| Crystal | System | Theory | Remark | Result |
|---|---|---|---|---|
| Al(CH3CH(CH2)CH3)F adsorbed on Al-terminated D023-ZrAl3(110) | - | rev-vdW-DF2 | this method missed its lab check | formation energy (reference phases: Al(s), CH4(g), HF(g), H2(g)) -0.14 eV |
| COOH on EtCp-precovered Rh(211) (1.7 EtCp/nm²) | 1.78 nm² surface supercell | r2SCAN+rVV10//rev-vdW-DF2 | the same calculation in rev-vdW-DF2 missed its lab check on clean surfaces; the slab's lower magnetic state isn't used | ΔE_form with H2O, CH4 and H2 gases as the energy reference 0.91 eV |
| CH2OH adsorbed on Ir(111) already carrying 2.9 CH2CHCH2 adsorbates per square nanometre | 1.03 nm² surface supercell | r2SCAN+rVV10//rev-vdW-DF2 | the same calculation in rev-vdW-DF2 missed its lab check on clean surfaces | ΔE_form with CH4, H2O and H2 gases as the energy reference 1.02 eV; weakening of adsorption relative to the clean surface (positive if weaker) 0.34 eV |
| Mo(CH3C(O)CHC(CH2)O)(acac) adsorbed on Mo(111) | acac: acetylacetonate | rev-vdW-DF2 | this method missed its lab check | formation energy (reference phases: Mo(s), CH4(g), H2O(g), H2(g)) 5.28 eV |
| Hf on Si's site near the interface of pseudomorphic Si0.75Ge0.25 on Si(001) | 2.1 Å into the Si0.75Ge0.25 from interface 1, at a site bonded to 4 Si, Fermi level at the VBM of Si0.75Ge0.25, against hcp Hf and Si | DFT-HSE06 | one site in one model; includes a wider rearrangement of the stack; a hybrid's energy for a metal is a doubtful reference; not checked against measurements | defect formation energy in charge state +2 3.06 eV |
| Hf(HBr)NBr2* on Hf/N-terminated HfN(100) | - | optB88-vdW//rev-vdW-DF2 | the same calculation in rev-vdW-DF2 missed its lab check | formation energy (reference phases: Hf(s), HBr(g), NH3(g), H2(g)) -6.54 eV |
| C2H5 adsorbed on Al-terminated NiAl(100) | - | optB88-vdW//rev-vdW-DF2 | the same calculation in rev-vdW-DF2 missed its lab check | formation energy (reference species: CH4(g), H2(g)) 0.35 eV |
| substitutional Sn on an In site near the amorphous Al2O3/amorphous In3GaZn2O8 interface | 0.0 Å into the amorphous Al2O3 from interface 1, at a site bonded to 5 O, Fermi level at the VBM of amorphous In3GaZn2O8, against grey Sn and tetragonal In | HISS | one site in one model; a hybrid's energy for a metal is a doubtful reference; not checked against measurements | defect formation energy in charge state +1 -2.68 eV |